With DD-PBE0, we obtain for N on O's site in amorphous In-Ga-Zn oxide (In:Ga:Zn = 4:1:1) (at an O site originally bonded to Ga at 1.82 Å, In at 2.11 Å, In at 2.17 Å) (remark: a learned potential made the glass; not checked against measurements, and a related check on crystals missed; a single hole may be bound too weakly; one site in one model) a transition level below conduction band (+1/0) of 1.16 eV, a transition level below conduction band (0/-1) of 0.65 eV, a transition level above valence band (+1/0) of 1.82 eV and a transition level above valence band (0/-1) of 2.32 eV.
Calculations on the gas-phase dissociative electron attachment e⁻ + HfCl3(NH3) → HfCl3⁻ + NH3 with r2SCAN-D4//ωB97X-D3(BJ) (remark: not checked against measurements) yield a thermochemical threshold energy at 0 K of -0.10 eV.
Calculations on the Ti interstitial (Ti_i) in beta-Si3N4 (space group P63/m) (charge +1, spin 3/2, about S6 symmetry, nucleus: Si with 4 N at 1.73 to 1.74 Å, 4.53 Å from the atom with the most spin, mean of 6 alike) with HSE06 (remark: the isotropic part lacks core polarization) yield a principal ²⁹Si hyperfine value (smallest in size) of -0.39 MHz, a principal ²⁹Si hyperfine value (middle in size) of -0.70 MHz and a principal ²⁹Si hyperfine value (largest in size) of -0.87 MHz.
Calculations on SiH2OC(CH3)(CHC(CH3)(O)) adsorbed on the Cu(111) surface with r2SCAN+rVV10//rev-vdW-DF2 (remark: the same calculation in rev-vdW-DF2 missed its lab check) yield a formation energy (against CH4(g), H2O(g), SiH4(g) and H2(g)) of 4.35 eV.